First-principles data

At the BEEF-vdW level, TiZrS₂Se₂ (space group C2/m, #12) (on the lattice of HfZrS2Se2) shows a calculated E_g (direct) of 0.247 eV. At the DFT (LDA) level, C₁₄H₁₂N₂O₄ (space group P1̄, #2) shows a calculated E_g (direct) of 2.803 eV. At the revM06 level, SrHOF (space group P6₃mc, #186) (+3% shear strain between [1-100] and [11-20]) shows a calculated E_g (direct) of 8.213 eV. According to HSE06@PBE, BaAl₂ZrO₆ (space group R32, #155) (at 3 GPa) has a calculated E_g (direct) of 5.035 eV. At the GW (G0W0 from r2SCAN) level, La₂ScInO₆ (space group P2₁/c, #14) (at 6 GPa) shows a calculated E_g (direct) of 6.028 eV. According to DFT-HSE06, a sheet of AgF (+2% biaxial strain in its plane) has a calculated E_g (direct) of 3.326 eV. According to DFT (LDA), montroydite (HgO) (space group Pnma) (+0.75% uniaxial strain along [100]) has a calculated E_g (direct) of 1.405 eV. At the GW (G0W0 from r2SCAN) level, C₁₄H₄S₁₂ (space group P1̄, #2) shows a calculated E_g (direct) of 2.740 eV. At the DD-r2SCANH level, ZnMgSe₂ (space group Pmc2₁, #26) shows a calculated E_g (direct) of 3.484 eV. At the WC level, Ba₂SrI₆ (space group P6̄2m, #189) (-0.8% uniaxial strain along [11-20]) shows a calculated E_g (direct) of 2.799 eV. According to HSE06+D3(BJ), C₇H₅Br₂NO₂ (space group P1̄, #2) (at 3 GPa) has a calculated E_g (direct) of 3.744 eV and a harmonic mean of the directional hole effective masses of 2.253 m0. According to TM, C₆H₈Al₂O₄ (space group P1̄, #2) has a calculated E_g (direct) of 3.487 eV. At the PBE0 level, Cu2In2S3Te (space group C2) shows a calculated E_g (direct) of 1.796 eV. At the DFT-HSE06 level, zinc monosulfide (space group P6₃mc, #186) (at 2.5 GPa) shows a calculated E_g (direct) of 3.470 eV. Measurements on ZnS (sphalerite, F-43m) at ambient pressure find a band gap of 3.6 eV. At the DFT-HSE06 level, Mg₃CdSn₂S₆ (space group P4mm, #99) shows a calculated E_g (direct) of 1.435 eV. According to RS-DDH, Ag₂VPO₆ (space group C2/m, #12) has a calculated E_g (direct) of 3.853 eV.